Simulation summary

When P-for-Cu substitution at the metastable form of the commensurate interface of Al-terminated θ-phase CuAl2(001) with Ta-terminated WC-structured TaN(0001) (substituting on the most open Cu site, one solute atom per 1.08 nm², matched at 3:15 surface cells, rotated by 15°, TaN strained by 0.1% and -3.7%) is calculated with r2SCAN (remark: not checked against measurements; an idealized interface, with no sites tried inside the TaN; the clean interface may be only metastable), the segregation energy relative to a substitutional site in bulk CuAl2 (negative = favorable segregation) is -1.71 eV.

When substitutional Zr on Al sites at the (101)[010] symmetric tilt grain boundary of θ-phase CuAl2 (0.92 nm² per solute atom) is calculated with RPBE (remark: not checked against measurements; a lower structure of the clean boundary exists), the minimum segregation energy over all sites, relative to a substitutional site in bulk CuAl2 (negative if bound) is -0.19 eV.